Calculated properties

With PBE0-D3(BJ)/SMD//B3LYP-D4, we obtain for silicon–hydrogen bond hydrolysis in Si(OH)2F-H by liquid water (associative reaction in pure water with 3 more waters included explicitly, alternative to the lowest route found) (remark: this method missed its lab check) an activation free energy at 25 °C (largest rise from the reactants or any earlier minimum) of 83.3 kJ/mol.

With r2SCAN+rVV10, we obtain for Sn adatom on a free-standing GaS monolayer containing a single top-layer S vacancy (adsorption site on approach from below) a Bader effective charge of Sn, positive for electron loss of 0.67 e, a site-projected moment of Sn (Hirshfeld scheme) of 0.73 Bohr magnetons, a net spin moment of 0 Bohr magnetons and a shortest Sn–S interatomic distance of 2.66 Å.

Calculations on Al incorporated on the Zn sublattice paired with a vacant In site in InGaZnO4 [P2/m] (cation-ordered supercell, global-minimum configuration found per charge state) with HSE06 hybrid DFT (remark: not checked against measurements) yield a trace of the relaxation volume tensor for q = -2, EF at the VBM of -4.4 Å3, a relaxation volume of the defect with charge -2, electron chemical potential at the CBM of -11.8 Å3, a dΔE_f/dε for (001) in-plane biaxial strain (positive in tension), q = -2, εF = 0 at the VBM of 40 meV/% and a first derivative of the defect formation energy with respect to tensile strain, [100] uniaxial stress, q = -2, Fermi level pinned at the top of the valence band of 35 meV/%.

Calculations on a pair of neutral Ca and Br atoms in vacuum (head-on approach along the lowest potential curve found, at the stated c.m. energy) with scalar-relativistic r2SCAN (remark: not checked against measurements) yield an apsis of the collision at 1000 eV of 0.540 Å and an apsis of the collision at 3000 eV of 0.3712 Å.

Calculations on the gas-phase reaction YMe3 + H2O → YMe2(OH) + CH4 with PBE0-D3(BJ) (remark: not checked against measurements; the reactants first form a complex; the barrier from the reactants' complex may be much higher) yield a ΔH‡ (298 K), one step, relative to separated reactants of -98.4 kJ/mol and an entropic term ΔS‡ of the one-step barrier at 298 K and 1 bar, measured from separated reactants of -140 J/(mol K).

Calculations on the reactant complex of the gas-phase ligand exchange CuCl + SiH3N(CH3)2 → Cu(N(CH3)2) + SiH3Cl (singlet state) with ωB97X-D3(BJ) yield a r_Si–Cl (bond formed during the reaction) of 4.66 Å and a MBO of the Si–Cl bond that forms in the reaction of 0.00.

Calculations on an isolated pair of neutral O and Ta atoms (lowest electronic state found, spin-unrestricted) with scalar-relativistic LDA (remark: unlike r2SCAN's) yield a twice the total spin projection (2S_z) at 0.8 Å of 3.

With r2SCAN+rVV10, we obtain for the etch step HF(g) → F (on 1 Ti) + H (on 1 O) (HF splitting its H-F bond, starting over Ti and O) on clean anatase TiO2(001) (1.28 nm^2 surface supercell) (remark: not checked against measurements; no saddle was found) a ΔE‡ relative to the initial state of 0.00 eV.

Calculations on an In atom (bonded to 5 O and 1 H; to 5 O without the defect; 1.88 Å from the defect) at interstitial H (charge -1; as H on metal; nearest metals Zn at 1.7 Å, In at 1.9 Å, Zn at 2.3 Å, In at 2.7 Å and In at 3.3 Å) in a-In–Ga–Zn–O with cation ratio In:Ga:Zn = 3:1:1 with HSE06 on r2SCAN geometries (remark: such values missed their lab check, which had only other elements; a learned potential made the glass; usually not the lowest form at this charge; includes a lasting rearrangement of the glass) yield a C_Q(¹¹⁵In) of 125 MHz.

Calculations on a bilayer of MoSSe (S-Mo-Se from the bottom) on MoSSe (Se-Mo-S from the bottom) midway between AbA BcB and AbA CaC stacking (stacking listed bottom to top, anions in uppercase, under an out-of-plane electric field D/ε0, positive pointing up, fixed atomic positions) with rev-vdW-DF2 (remark: not checked against measurements) yield an energy relative to AbA BcB stacking under an applied field of 2 V/nm of 16.96 meV per unit cell.

With r2SCAN on r2SCAN+rVV10 geometries, we obtain for a surface Al atom (bonded to 3 O, and to N of the adsorbate; 0.3 Å above the adsorbate-free surface's top heavy atom; one of 2 alike) beside reacted ZrCp(NMe2)3 (split into C6H18N3Zr (on Al and O) and C5H5 (on Al)) on bare α-Al2O3 (0001) substrate (areal coverage of 0.73 per square nanometer) (remark: other products may be lower) a ground-state Bader charge of Al of 2.46 e, an atoms-in-molecules (AIM) charge on Al with the core vacancy present and its charge counted of 2.91 e and a range (max − min) of Al 2p3/2 shifts over like atoms in the initial-state approximation of 0.07 eV.

With transition-state theory on PBEsol with r2SCAN+rVV10's prefactor, we obtain for an isolated W adatom on graphene (remark: the same calculation in r2SCAN+rVV10 missed its lab check on barriers; assumes that the spin changes freely along the path; functionals disagree on its spin) a jump rate per path along the easiest diffusion direction at 25 °C of 1.4e+07 s⁻¹, a jump rate per path along the easiest diffusion direction at 100 °C of 1.2e+08 s⁻¹, a jump rate per path along the easiest diffusion direction at 250 °C of 1.4e+09 s⁻¹ and a jump rate per path along the easiest diffusion direction at 400 °C of 5.6e+09 s⁻¹.

Calculations on gaseous [InMe2(OiPr)]2 with PBE0-D3(BJ) yield an In-C bond length (central atom to ligand) of 2.147 Å, an In-O bond length (central atom to ligand) of 2.174 Å, a q_IAO of the central In of 1.05 e, a central-atom In charge from Bader charge analysis of 1.47 e and an intramolecular distance between the two central atoms of 3.359 Å.

Calculations on the previously adsorbate-free (10-10) face of AlN loaded with 6.5 HF per square nanometer (0.93 nm^2 surface supercell) with r2SCAN+rVV10 (remark: from a provisional projection) yield an initial-state average ICOHP of the back bonds to N left unbroken, for surface Al that gains 1 added F neighbours of -6.41 eV and a bond-averaged ICOHP for intact back bonds from surface Al with 1 added F to neighboring N, after modification of -5.44 eV.

With rev-vdW-DF2, we obtain for monolayer GaSe-type GaTe on a polar monolayer of α-In2Se3 (1×1 on 1×1 cells, the polar layer strained to fit, the polar layer's dipole towards GaSe-type GaTe, which lies on its fourfold side) (remark: not checked against measurements) a conduction band edge of GaSe-type GaTe relative to the vacuum below the polar layer of -5.429 eV.

Calculations on a pair of neutral Be and Pd atoms in vacuum (lowest electronic state found, unrestricted calculation) with scalar-relativistic r2SCAN yield a twice the total spin projection (2S_z) at 0.125 Å of 2, a twice the total spin projection (2S_z) at 0.15 Å of 2, a twice the total spin projection (2S_z) at 0.2 Å of 2, a twice the total spin projection (2S_z) at 0.25 Å of 0.00, a twice the total spin projection (2S_z) at 0.3 Å of 0.00 and a twice the total spin projection (2S_z) at 0.35 Å of 0.00.

With r2SCAN-D4//PBE0-D3(BJ), we obtain for the gas-phase reaction SiCl3(NiPr2) → SiHCl3 + iPrN=CMe2 (remark: not checked against measurements) a one-step activation enthalpy at 298 K of 253.3 kJ/mol.

Calculations on interstitial O in amorphous In-Ga-Zn oxide (In:Ga:Zn = 1:3:6) (at a site where it rests at charge 0 as a peroxide ion, with O bonded to Ga at 1.95 Å, Zn at 2.00 Å, Zn at 2.23 Å, and O bonded to In at 2.31 Å, In at 2.36 Å) with HSE06 (relaxed in HSE06) (remark: a learned potential made the glass; not checked against measurements, and a related check on crystals missed; one site in one model) yield a (0/-) acceptor level below the conduction band of 0.84 eV and an acceptor ionization energy (0/-) of 1.78 eV.

With r2SCAN+rVV10, we obtain for an unsupported MgO(110) film (NaCl structure, Fm-3m, 12 cation layers) (unpassivated) (remark: not checked against measurements; the k-mesh can miss a band edge) an ionisation energy I (mean of top and bottom faces) of 4.86 eV, an electron affinity χ (two-surface average) of 2.19 eV and a theoretical electronic band gap (counting any surface states) of 2.67 eV.

Calculations on the H-O pair (interstitial H and interstitial O) in CuAl2 [I4/mcm] (θ phase structure, 96-site supercell) with r2SCAN meta-GGA (remark: not checked against measurements) yield an E_bind for the most energetically favourable geometry found (positive if bound) of 0.114 eV.

Calculations on the Si(NH2)2(OH)-OSiH3 + HF2⁻ reaction in water (Si–O cleavage, silicon oxynitride cluster model) (with 3 extra explicit water molecules and 1 M etchant, via an associative route) with ωB97M-V/SMD//B3LYP-D4 (remark: this method missed its lab check; probably overstates the barrier, as another protonated group would leave first) yield a gas-phase electronic term ΔE‡_gas of the Gibbs energy of activation at 25 °C of 87.7 kJ/mol, an implicit-solvent correction to the activation free energy at 25 °C of -10.0 kJ/mol, a zero-point component ΔE_ZPE of the Gibbs activation energy at 25 °C of -4.7 kJ/mol, a thermal enthalpy term in the activation free energy at 25 °C of -0.8 kJ/mol and a -TΔS term in the Gibbs free energy barrier at 25 °C of -0.1 kJ/mol.

Calculations on B2 RuGa [Pm-3m] (crystal structure from r2SCAN) with r2SCAN + Boltzmann transport with a constant mean free path (remark: this method missed its lab check) yield a Hall carrier density at 295 K from the absolute value of the average Hall coefficient of 4.32 ×10²² cm⁻³ and a carrier Hall mobility normalised to a mean free path of 1 nm at 295 K of 2.48 cm²/Vs.

Calculations on Si-Si bond cleavage in Si(SiH3)F2-SiH3 (a cluster model of silicon) by HF in aqueous solution (with 2 extra explicit water molecules and 1 M etchant, via an associative route) with ωB97M-V/SMD//B3LYP-D4 (remark: this method missed its lab check) yield a G(reactant complex) − G(separated reactants) at 25 °C of 23.9 kJ/mol, a ΔG at 25 °C from the separated reactants to the first transition state (Si–F bond formation with hydrogen transfer) of 29.8 kJ/mol, a free energy of the adduct intermediate relative to the isolated reactants at 25 °C of 26.9 kJ/mol, a Gibbs free energy of TS2 (Si–Si cleavage and H transfer) relative to the separated reactants at 25 °C of 89.2 kJ/mol and a Gibbs free energy of the product complex relative to the separated reactants at 25 °C of -103.4 kJ/mol.

Calculations on Hf incorporated on the Ge sublattice in argutite (GeO2) (minimum-energy configuration at every charge state) with DD-r2SCAN (remark: not checked against measurements) yield a relaxation volume of the defect with charge 0 of 10.3 Å3, a slope of the defect formation energy versus biaxial strain in the (001) plane (tensile positive) for charge state 0 of -180 meV/% and a slope of defect formation energy vs. axial tensile strain, uniaxial stress in the [100] direction, q = 0 of -47 meV/%.